First-principles data

In6Ga4AsP5Sb4 (C2, #5) by HSE06 hybrid DFT (remark: doubtful: it includes the strain energy of another functional's geometry) => alloy formation enthalpy from the I-4m2 parent compounds In3Ga2As3Sb2 and In3Ga2P3Sb2 2.069 meV per atom